CaMgNH [I-4m2] was studied in DFT-PBE, where its volume per atom equals 13.5 A^3/atom. Within DFT-r2SCAN, Mg5CuO6 [Cmmm, orthorhombic] (under 5 GPa pressure) is found to have a density of states N(E) averaged over approximately EF ± 0.4 eV of 0.097 states/eV per atom, a spin polarisation near the Fermi level of -71.04 % and a largest atomic spin magnetic moment of 0.613 Bohr magnetons. B2NSb [R3m] was studied in DFT-PBE, where its theoretical density equals 5.312 g/cm^3, its mean distance to the closest neighbouring atom equals 1.790 Å, its a-axis lattice constant equals 3.253 Å, its c equals 16.11 Å and its average nearest-neighbor distance at the 4-coordinate Sb site equals 2.195 Å. InGaBi2 [P3m1, trigonal] was studied in DFT-PBE, where its volume per atom equals 36.5 A^3/atom. HgMg3S2Se2 [P3m1] was studied in MACE-MPA-0 (machine-learned potential), where its volume per atom equals 26.2 A^3/atom. Hg2Ga2Se3Te [P3m1] was studied in PBE+D3(BJ), where its density of states N(E) averaged over approximately EF ± 0.2 eV equals 0.275 states/eV per atom. Within DFT-PBEsol, TiPtSi2 [Pmn21, orthorhombic] is found to have a density of states N(E) averaged over approximately EF ± 0.2 eV of 0.431 states/eV per atom. MgO [Pm-3n] (-3% biaxial strain in the (001) plane, other dimensions held) was studied in DFT-PBE, where its static εr equals 4.5. When unstrained MgO (periclase, Fm-3m) is measured, the static permittivity is 9.7 (at 1 MHz). ScBN2 [P3m1, trigonal] was studied in DFT-r2SCAN (remark: doubtful), where its electron band mass equals 0.94 m_e. A sheet of W3S5Se (+2.25% uniaxial strain along a shortest lattice vector) was studied in BLYP, where its electron band mass equals 0.32 m_e. Within DFT-PBEsol, MoCo [Pm-3m, cubic] (remark: not the ground state) is found to have a volume per atom of 13.0 A^3/atom. Within DFT (LDA), GaAl4As5 [Imm2, orthorhombic] (remark: without LO-TO splitting) is found to have a highest phonon wavenumber at q = 0 (without LO–TO splitting) of 367 cm^-1. Within PW91, Mn6ZnGeC2 [P4/mmm, tetragonal] (sheared by +6.75% between the [100] and [001] axes) is found to have a net magnetic moment μ of 0.92 μB per atom. CsRbFCl [P4mm, tetragonal] was studied in PBE+D3(BJ), where its electron band mass equals 0.47 m_e. WMoS2Te2 [P-6m2] (-1.6% biaxial strain in the (0001) plane) was studied in rVV10, where its strain energy Es equals 6.655 meV per atom and its mean in-plane normal stress in the tension-positive convention equals -3.192 GPa. Within WC, Ga3AlPBi3 [Cm, monoclinic] is found to have a theoretical energy gap of 0.00 eV.